Computed values

Calculations on ThOs2Al2B in P4/mmm, #123 with r2SCAN yield a modulus of elasticity in shear of 120 GPa and a Young's modulus E of 294 GPa. Calculations on Ti5NbC5 in C2/m, #12 with r2SCAN+rVV10 yield a modulus of elasticity in shear of 169 GPa and a Young's modulus E of 411 GPa. With r2SCAN, we obtain for LaLu3S6 in P21/m a modulus of elasticity in shear of 40 GPa and a Young's modulus E of 102 GPa. Calculations on CeCoGe2 in Cmcm with r2SCAN yield a modulus of elasticity in shear of 54 GPa and a Young's modulus E of 135 GPa. With r2SCAN+U, we obtain for InV3O9 in C2/c, #15 a modulus of elasticity in shear of 21 GPa and a Young's modulus E of 52 GPa. Calculations on ZrRu3B in Pm-3m, #221 with r2SCAN yield a modulus of elasticity in shear of 152 GPa and a Young's modulus E of 379 GPa. With r2SCAN, we obtain for Ca2YSbO6 in P2_1/c, #14 a modulus of elasticity in shear of 81 GPa and a Young's modulus E of 206 GPa. With r2SCAN, we obtain for ScMg2Rh3 in P-3m1, #164 a modulus of elasticity in shear of 65 GPa and a Young's modulus E of 169 GPa. Calculations on Zr4TcZn3 in P4/mmm with r2SCAN yield a modulus of elasticity in shear of 58 GPa and a Young's modulus E of 151 GPa. Calculations on CuAgZn2 in P4/mmm with r2SCAN yield a modulus of elasticity in shear of 39 GPa and a Young's modulus E of 106 GPa. Calculations on clinopyroxene magnesium metagermanate in C2/c, #15 with r2SCAN+U yield a modulus of elasticity in shear of 74 GPa and a Young's modulus E of 186 GPa. With r2SCAN, we obtain for K3BP2 in C2/c, #15 a modulus of elasticity in shear of 9 GPa and a Young's modulus E of 23 GPa. With r2SCAN, we obtain for ScCu4Hg in F-43m, #216 a modulus of elasticity in shear of 60 GPa and a Young's modulus E of 155 GPa. Calculations on C14 MgIr2 with PBEsol yield a modulus of elasticity in shear of 67 GPa and a Young's modulus E of 182 GPa. With PBEsol, we obtain for YHf2Ru3 in P4/mmm, #123 a modulus of elasticity in shear of 84 GPa and a Young's modulus E of 217 GPa. With r2SCAN, we obtain for BaHf(BO3)2 in R-3c, #167 a modulus of elasticity in shear of 38 GPa and a Young's modulus E of 101 GPa.